First-principles data

r2SCAN meta-GGA predicts that CsC2AsH6Se2 (space group C2/c, monoclinic) has an upper limit of the phonon spectrum of 3133 cm⁻¹.
r2SCAN+U predicts that MnSiF6 (space group R-3, rhombohedral) has a vibrational Helmholtz free energy at 50 K of 67 meV per atom, a vibrational Helmholtz free energy at 100 K of 65 meV per atom, a vibrational Helmholtz free energy at 200 K of 55 meV per atom, a vibrational Helmholtz free energy at 298 K of 38 meV per atom, a vibrational Helmholtz free energy at 600 K of -51 meV per atom and a vibrational Helmholtz free energy at 1000 K of -224 meV per atom.
r2SCAN meta-GGA predicts that InAgSe2 (space group R-3m, rhombohedral) (remark: may be too low, without LO-TO splitting) has an upper limit of the phonon spectrum of 202 cm⁻¹.
r2SCAN+rVV10 and r2SCAN predicts that cinnabar-type HgSe (space group P3221) has an elastic constant C11 of 41.9 GPa, an elastic constant C12 of 10.7 GPa, an elastic constant C13 of 19.3 GPa, an elastic constant C33 of 51.6 GPa, an elastic constant C44 of 19.6 GPa and an elastic constant C14 of 10.3 GPa.
r2SCAN meta-GGA gives PtMgSr3O6 (space group R-3c, rhombohedral) (temp. 600 K) a median phonon mean free path for heat conduction of 11 nm, a median group velocity of heat-carrying phonons of 3.0 km s⁻¹ and a τ_median of heat-conducting phonons of 3.1 ps.
r2SCAN + SOC predicts that hole-type charge carriers in beta-AlCaNaF6 (remark: The holes are so heavy that they may hop rather than move in bands, which the calculation assumes) has a thermopower at 900 K for a doping level of 1e+18 cm⁻³ of 946 uV/K, a thermopower at 900 K for a doping level of 1e+19 cm⁻³ of 748 uV/K, a thermopower at 900 K for a doping level of 1e+20 cm⁻³ of 550 uV/K and a thermopower at 900 K for a doping level of 1e+21 cm⁻³ of 353 uV/K.
PBEsol + SOC gives Bi3Sr7O2 (space group I4/mmm, tetragonal) an electron–phonon coupling constant λ of 0.28, a share of the total EPC constant due to the three lowest-frequency phonon branches of 18 %, a superconducting transition temperature of 0.00 K, a superconducting critical temperature Tc (anisotropic calculation) of 0.00 K, a Sommerfeld constant γ including the electron-phonon factor (1 + λ) of 14 mJ/(K² mol of formula units) and a density of states at the Fermi level for both spins of 0.37 per eV per atom.
r2SCAN meta-GGA predicts that Rb6Si10O23 (space group Amm2, orthorhombic) has a dominant Raman mode frequency of 542 cm⁻¹, an area percentage of the strongest Raman peak of 32, a Raman efficiency dS/dΩ of the most intense line of 25 ×10⁻⁹ per cm per sr, a total Raman scattering efficiency of 79 ×10⁻⁹ per cm per sr and an average ion-clamped dielectric constant of 2.37.
r2SCAN+rVV10 gives CaRe3(OH)3S4·3H2O (space group P-3, trigonal) a Ca RMS displacement per axis at 0 K of 0.051 Å, a Re RMS displacement per axis at 0 K of 0.028 Å, an O RMS displacement per axis at 0 K of 0.072 Å, a H RMS displacement per axis at 0 K of 0.145 Å and a S RMS displacement per axis at 0 K of 0.048 Å.
r2SCAN meta-GGA gives thortveitite-type Y2Si2O7 an upper limit of the phonon spectrum of 1146 cm⁻¹, a frequency of the highest longitudinal optical (LO) mode at the Γ point of 1146 cm⁻¹, an average phonon frequency of 451 cm⁻¹, a first-moment Debye temperature of 865 K, a widest phononic band gap of 162 cm⁻¹ and a phonon zero-point energy EZP of 83.9 meV per atom.
r2SCAN+U predicts that Lu2NiMnO6 (space group P21/c) has a vibrational Helmholtz free energy at 50 K of 66 meV per atom, a vibrational Helmholtz free energy at 100 K of 64 meV per atom, a vibrational Helmholtz free energy at 200 K of 55 meV per atom, a vibrational Helmholtz free energy at 298 K of 39 meV per atom, a vibrational Helmholtz free energy at 600 K of -47 meV per atom and a vibrational Helmholtz free energy at 1000 K of -216 meV per atom.
HSE06 + SOC gives hole-type charge carriers in HgCs2O2 (space group I4/mmm, tetragonal) a thermopower at 900 K for a doping level of 1e+18 cm⁻³ of 823 uV/K, a thermopower at 900 K for a doping level of 1e+19 cm⁻³ of 624 uV/K, a thermopower at 900 K for a doping level of 1e+20 cm⁻³ of 426 uV/K and a thermopower at 900 K for a doping level of 1e+21 cm⁻³ of 230 uV/K.
HSE06 + SOC predicts that holes in C2H5KN3O3PS2 (space group P-1) (remark: The holes are so heavy that they may hop rather than move in bands, which the calculation assumes) has a thermopower at 900 K for a doping level of 1e+18 cm⁻³ of 766 uV/K, a thermopower at 900 K for a doping level of 1e+19 cm⁻³ of 567 uV/K, a thermopower at 900 K for a doping level of 1e+20 cm⁻³ of 368 uV/K and a thermopower at 900 K for a doping level of 1e+21 cm⁻³ of 165 uV/K.
HSE06 + SOC predicts that holes in Ba2MgF6 (space group I4/mmm) (remark: The holes are so heavy that they may hop rather than move in bands, which the calculation assumes) has a thermopower at 300 K for a doping level of 1e+18 cm⁻³ of 804 uV/K, a thermopower at 300 K for a doping level of 1e+19 cm⁻³ of 606 uV/K, a thermopower at 300 K for a doping level of 1e+20 cm⁻³ of 409 uV/K and a thermopower at 300 K for a doping level of 1e+21 cm⁻³ of 219 uV/K.
r2SCAN + SOC predicts that hole-type charge carriers in SnPO3F (space group P2_1/c, monoclinic) has a thermopower at 900 K for a doping level of 1e+18 cm⁻³ of 725 uV/K, a thermopower at 900 K for a doping level of 1e+19 cm⁻³ of 527 uV/K, a thermopower at 900 K for a doping level of 1e+20 cm⁻³ of 331 uV/K and a thermopower at 900 K for a doping level of 1e+21 cm⁻³ of 148 uV/K.
r2SCAN meta-GGA predicts that hexagonal Li3Sb (space group P63/mmc) has an upper limit of the phonon spectrum of 443 cm⁻¹, an average phonon frequency of 235 cm⁻¹, a first-moment Debye temperature of 452 K, a widest phononic band gap of 27 cm⁻¹, a phonon zero-point energy EZP of 43.8 meV per atom and a cv at 298 K of 0.617 J g⁻¹ K⁻¹.